Computed values

## trigonal TiSn3S8 (titanium tin sulfide) in #156
HSE06+D3(BJ) results
calculated largest E_g near the Fermi energy: 1.401 eV
calculated HOMO-LUMO gap: 1.401 eV

## tetragonal Mn-Ni-Cu compound MnNiCu2 (1 0 0) in #139, t_film = 5.3 Å
LDA results
remark: doubtful: it includes the strain energy of another functional's geometry
surface energy per unit area: 2.42 J/m2

## CrN2 in P-6m2, (11-20) surface, 8.0 Å film
r2SCAN results
remark: doubtful
maximum atom-resolved spin moment: 2.458 μ_B

## tetragonal YZrCu4Si4 (yttrium zirconium copper silicide) in #123, Fe_{Cu}, with 6.25% iron
HSE06 results
electronic density of states near the Fermi level (within about 0.4 eV): 0.185 states/eV per atom
spin polarization around the Fermi energy: -5.41 %
net spin magnetic moment per cell: 1.912 μ_B
maximum atom-resolved spin moment: 2.300 μ_B

## orthorhombic RaMg2S3 (radium magnesium sulfide) in #71, (0 1 0)-oriented surface, t_film = 10.4 Å
HLE16 results
ionization energy: 5.85 eV

## Y8SbTe4Se3 in R-3m, neutral Se vacancy, 32-atom cell, from the pure elements
MACE-MPA-0 (machine-learned potential) results
defect formation enthalpy ΔH_f: 4.01 eV

## monoclinic ordered LiBa0.5Sr0.5Bi in #12
LDA results
atomic volume: 29.1 A^3/atom

## tetragonal In2SnS (indium tin sulfide) in #122, (1 1 0)-oriented surface, t_film = 4.4 Å
r2SCAN+D3(BJ)-ATM results
surface energy per unit area: 0.38 J/m2

## Ca2In2Bi3, (001) film, about 10 Å thick ({0001} on the underlying hexagonal axes), with Cd for the outermost In
HSE06 results
calculated electronic band gap: 0.00 eV

## cubic Ta-W-Mo compound TaW2Mo (1 1 0) in #216, t_film = 11.2 Å
EAM (force field) results
surface energy per unit area: 2.34 J/m2

## Y2MnGa3 in P63/mmc, (10-10) surface, 14.3 Å film
HSEsol results
calculated electronic band gap: 0.00 eV

## tetragonal Sc-Ti-Ni-Al compound ScTiNi4Al2 in #123, W_{Ti}, on 1 of 4 sublattice sites
BEEF-vdW results
electronic density of states near the Fermi level (within about 0.4 eV): 0.701 states/eV per atom

## hexagonal NbRuGe (niobium ruthenium germanide) in #187
PBEsol results
softest optical mode frequency at q = 0 (negative if unstable): 116.3 cm⁻¹

## HfTiMo2N2 in Pm, neutral B interstitial, 24-atom cell
r2SCAN results
electronic density of states near the Fermi level (within about 0.4 eV): 0.442 states/eV per atom

## cubic Li-Ta-Co-Al compound LiTaCoAl (1 1 0) in #216, t_film = 16.6 Å
PBEsol results
surface energy per unit area: 2.38 J/m2

## Ta4MoS3Se7 in R3m, neutral S vacancy (site 3 of 3), 45-atom cell
rev-vdW-DF2 results
electronic density of states near the Fermi level (within about 0.4 eV): 0.513 states/eV per atom

## rhombohedral KTlI2 (potassium thallium iodide) in #166
HSE06 results
calculated electronic band gap: 3.82 eV

## RbK2MoSe4 in I-42m
PBEsol results
atomic volume: 31.7 A^3/atom

## SrAgAl6 in P4/mmm, neutral Sr vacancy, 32-atom cell, from the pure elements
OFR2 results
remark: doubtful: it includes the strain energy of another functional's geometry
defect formation enthalpy ΔH_f: 2.90 eV

## Ta2PdAl3 in P63/mmc, neutral Al-on-Pd antisite, 36-atom cell
r2SCAN results
displacement d_max of the most displaced host atom: 0.076 Å

## cubic Mn-Rh-Al compound MnRh2Al (1 1 0) in #225, t_film = 8.4 Å
r2SCAN+rVV10 results
calculated electronic band gap: 0.00 eV

## BaZn2Al5 in Immm, (100) surface, 10.6 Å film
vdW-DF2 results
remark: doubtful: it includes the strain energy of another functional's geometry
surface energy per unit area: 0.36 J/m2

## rhombohedral Pt-Ag compound Pt3Ag5 in #166, Cu_{Ag} (site 1 of 3), on 1 of 20 sublattice sites
r2SCAN+D3(BJ) results
electronic density of states near the Fermi level (within about 0.4 eV): 0.377 states/eV per atom

## tetragonal Hg7 S1 Te6 in #119
BEEF-vdW results
calculated HOMO-LUMO gap: 0.000 eV

## CrFeNi6 in P4/mmm, neutral Cr-on-Ni antisite (next to 4 Cr and 8 Ni), 32-atom cell, from the pure elements
PET-OMat-S (machine-learned potential) results
defect formation enthalpy ΔH_f: 0.45 eV

## Nb8Ir in I4/mmm, (100) surface, 14.5 Å film
PBEsol results
surface energy per unit area: 3.04 J/m2

## Ba2YAg3Bi4 in P-4m2, neutral Ba vacancy, 30-atom cell
HSE06 results
electronic density of states near the Fermi level (within about 0.4 eV): 0.237 states/eV per atom

## orthorhombic ordered W0.5Mo0.5 (0 1 0) in #67, t_film = 8.9 Å
optB88-vdW results
remark: doubtful: it includes the strain energy of another functional's geometry
surface energy per unit area: 3.24 J/m2

## tetragonal AgZnTe2 (silver zinc telluride) in #122
HSE06 results
electronic density of states near the Fermi level (within about 0.2 eV): 0.573 states/eV per atom

## VMoNbS6 (vanadium molybdenum niobium sulfide), neutral v_{S} (next to 1 Nb and 2 V) in a sheet, supercell size: 27 atoms, reference: pure elements
r2SCAN+rVV10 results
defect formation enthalpy ΔH_f: 1.66 eV

## Nb2MoCo in P4/mmm
SevenNet-l3i5 (machine-learned potential) results
E_form: -0.07 eV atom⁻¹

## tetragonal Ta2Ge (tantalum germanide) in #140, neutral V_{Ge}, calculated in a cell of 24 atoms
r2SCAN results
mean outward relaxation of the nearest neighbours around the defect: -0.110 Å
displacement d_max of the most displaced host atom: 0.141 Å